Q: What does DFT (LDA) give for NaAlSiTe4 (No. 82) (remark: doubtful: it includes the strain energy of another functional's geometry)?
A: The formation energy is -0.3 eV per atom.

Task: estimate the DFT-PBEsol result for NiGe (nickel germanide) (No. 194).
Answer: formation energy -0.3 eV per atom

Q: What does DFT (r2SCAN) give for NbVB2 (niobium vanadium boride) (No. 11) (P21/m-type order, 40% pairs of dissimilar atoms)?
A: The density of states within about 0.4 eV of the Fermi level is 0.283 states/eV per atom and the energy relative to the Amm2 order is 6.265 meV/atom.

Task: estimate the DFT-PBEsol result for KTaN2 (Fd-3m).
Answer: formation energy -0.8 eV per atom